[r2SCAN+rVV10] Fr3SnBr5 (P63/mcm): density = 5.38 g/cm³, energy above competing phases = 48 meV/atom
[r2SCAN] chromium orthovanadate-III: density = 4.04 g/cm³, cohesive energy = 5.75 eV/atom